DFT results

| Formula | System | Method | Remark | IR band intensity per simulation cell (sum over both field directions parallel to the surface) [km/mol] |
|---|---|---|---|---|
| α-cristobalite SiO2(101) surface with 4.9 single silanol groups per nm² | band of the antisymmetric Hf-O stretch of OH bonded to Hf (mixed with the bend of OH bonded to Hf; one mode per cell) at the reacting site before the step O-Hf(C5H5)(OH)2* + H2O → O-Hf(OH)3* + CpH (earlier: HfCp(NMe2)3 binds at O-H and loses NMe2 as HNMe2, then H2O replaces the grafted group's NMe2 with OH, releasing HNMe2 (twice)), cell area 1.6 nm² | DFT (PBEsol) | not checked against measurements; rough, from few k-points | 73 |